Calculated properties

Q: What does PET-OMat-S (machine-learned potential) give for VPd3 [Pm-3m] (+3% uniaxial strain along [001])?
A: The E(ε) − E(0) is 6.125 meV/atom and the uniaxial stress σ (positive in tension) is 4.566 GPa.

Task: estimate the MACE-MPA-0 (machine-learned potential) result for Zr$_2$Ti$_2$O [P4/mmm] (-0.8% biaxial strain in the (110) plane).
Answer: E(ε) − E(0) 1.579 meV/atom and average in-plane stress (tensile positive) -1.906 GPa

Task: estimate the DFT (r2SCAN) result for ZnSnGePAs [P1] (+2% biaxial strain in the (001) plane).
Answer: E(ε) − E(0) 7.172 meV/atom and average in-plane stress (tensile positive) 2.524 GPa

Q: What does SCAN give for VFe2Al [Fm-3m] (+1% biaxial strain in the (001) plane, other dimensions held)?
A: The E(ε) − E(0) is 4.330 meV/atom and the average in-plane stress (tensile positive) is 6.254 GPa.

Task: estimate the Stillinger-Weber (force field) result for ordered Cd$_{0.5}$Hg$_{0.5}$S$_{0.5}$Te$_{0.5}$ [P3m1] (+1.5% biaxial strain in the (11-20) plane, other dimensions held).
Answer: E(ε) − E(0) 4.652 meV/atom and average in-plane stress (tensile positive) 1.661 GPa

Q: What does MACE-MPA-0 (machine-learned potential) give for Chevrel-phase Mo$_6$NpSe$_8$ [R-3] (+1% biaxial strain in the (0001) plane)?
A: The E(ε) − E(0) is 1.337 meV/atom and the average in-plane stress (tensile positive) is 1.003 GPa.

Task: estimate the HISS result for Pb$_5$In$_7$ [Pmm2] (+2.25% biaxial strain in the (001) plane, other dimensions held) (remark: doubtful).
Answer: E(ε) − E(0) 7.798 meV/atom

Task: estimate the PET-MAD-S 1.6 (machine-learned potential) result for Zr$_3$Ge$_4$ [Cmcm] (+2% biaxial strain in the (100) plane).
Answer: E(ε) − E(0) 9.014 meV/atom and average in-plane stress (tensile positive) 3.702 GPa

Task: estimate the r2SCAN0 result for wurtzite ZnPo (+3% biaxial strain in the (0001) plane, other dimensions held).
Answer: E(ε) − E(0) 17.61 meV/atom and average in-plane stress (tensile positive) 3.196 GPa

Q: What does BEEF-vdW give for Ga7As6Sb [R3m] (+2% biaxial strain in the (0001) plane)?
A: The E(ε) − E(0) is 7.240 meV/atom and the average in-plane stress (tensile positive) is 2.331 GPa.

Q: What does DFT (r2SCAN) give for SrAg2SeTe [P3m1] (+1.5% biaxial strain in the (10-10) plane)?
A: The E(ε) − E(0) is 2.794 meV/atom and the average in-plane stress (tensile positive) is 1.085 GPa.

Q: What does PET-MAD-S 1.6 (machine-learned potential) give for Pd$_3$Si$_4$ [R-3m] (+1.2% biaxial strain in the (0001) plane)?
A: The E(ε) − E(0) is 2.716 meV/atom and the average in-plane stress (tensile positive) is 2.216 GPa.

Q: What does vdW-DF3-opt1 give for nevskite (BiSe) [P-3m1] (-0.75% uniaxial strain along [1-100])?
A: The E(ε) − E(0) is 0.180 meV/atom and the uniaxial stress σ (positive in tension) is -0.325 GPa.

Task: estimate the PET-OMAD-S (machine-learned potential) result for AuMgSb [F-43m] (+2% biaxial strain in the (001) plane, other dimensions held).
Answer: E(ε) − E(0) 7.705 meV/atom and average in-plane stress (tensile positive) 2.653 GPa

Q: What does CHGNet 0.3.0 (machine-learned potential) give for L12 CrPt3 [Pm-3m] (+3% biaxial strain in the (110) plane, other dimensions held)?
A: The E(ε) − E(0) is 35.61 meV/atom and the average in-plane stress (tensile positive) is 11.71 GPa.

Task: estimate the PET-OMAD-S (machine-learned potential) result for Nb$_2$HfSi$_2$C$_5$ [R3m] (-1.5% biaxial strain in the (0001) plane).
Answer: E(ε) − E(0) 6.216 meV/atom and average in-plane stress (tensile positive) -5.153 GPa